Crystal; Space group; Method; Result
PtCoGeSi; Pmn21, No. 31; MACE-MPA-0 (machine-learned potential); K0 163 GPa
HfTaMo2; P4/mmm, No. 123; hybrid DFT (HSE06); cell volume per atom 17.3 Å3/atom